Calculated properties

a t-Hf₀.₅Zr₀.₅O₂ (110) slab in vacuum (P42/nmc, 6 cation layers) (indices based on a 3.6 × 3.6 × 5.2 Å unit cell, alternating Hf/Zr layers, 1 NH substituted for O per 26 Å² on each side) was studied in PBEsol on r2SCAN+rVV10 geometries (remark: not checked against measurements; it may have no barrier to the lower form; sensitive to the arrangement of H; only metastable), where its magnitude of the vacuum potential step across the slab equals 0.01 eV.
Within LDA on r2SCAN+rVV10 geometries, a t-HfO₂ (112) slab in vacuum (P42/nmc, 8 cation layers) (indices for (a, b, c) = (3.6, 3.6, 5.2) Å, 3 HCl(ads) per 36 Å² on each side) (remark: not checked against measurements; it may have no barrier to the lower form; sensitive to the arrangement of H; only metastable) is found to have a magnitude of the vacuum potential step across the slab of 0.00 eV.
an unsupported 8-cation-layer (110) slab cleaved from ferroelectric o-ZrO₂ (Pca21) (top and bottom surfaces each with 1 adsorbed H₂O per 37 Å² cell, polar direction c) was studied in r2SCAN+rVV10 (remark: not checked against measurements; sensitive to the arrangement of H), where its magnitude of the vacuum potential step across the slab equals 0.01 eV and its ionisation potential shift relative to the clean slab (measured from the bulk valence band maximum, averaged over the two faces) equals 0.26 eV.
a free-standing β-Ga₂O₃ (010) slab (C2/m phase) with 10 cation layers (indices for (a, b, c) = (12.2, 3.0, 5.8) Å, substitutional NH on O sites, 3 per 69 Å² on each side) was studied in PBEsol on r2SCAN+rVV10 geometries (remark: not checked against measurements; sensitive to the arrangement of H), where its magnitude of the vacuum potential step across the slab equals 0.00 eV.